At the PBEsol (partly with r²SCAN force constants) + T-matrix and Boltzmann transport level, a Cr dopant on a Si site (CrSi) in 3C-SiC ([defect] = 1×10²⁰ cm⁻³, q = +2, ignoring scattering from mobile carriers) (remark: the same calculation in r2SCAN missed its lab check on dopants that give free carriers; the defect's scattering is probably a little low; may not be converged in the phonon mesh; from a small supercell, whose images affect the defect strongly) shows a phonon heat conductivity at a temperature of 200 K of 398 W m-1 K-1, a phonon heat conductivity at a temperature of 400 K of 193 W m-1 K-1 and a phonon heat conductivity at a temperature of 600 K of 133 W m-1 K-1.